Simulation summary

- Mg<sub>2</sub>Mn<sub>2</sub>Ta<sub>2</sub>O<sub>9</sub> in P-3c1, #165, 600 K: r2SCAN+U median heat-carrier MFP 22 nm, median group speed of heat-conducting phonon modes 3.1 km/s, median lifetime of the phonons responsible for heat conduction 5.3 ps
- Y<sub>3</sub>VO<sub>6</sub> in Cmc2<sub>1</sub>, #36, 300 K: r2SCAN+U median heat-carrier MFP 37 nm, median group speed of heat-conducting phonon modes 3.3 km/s, median lifetime of the phonons responsible for heat conduction 11 ps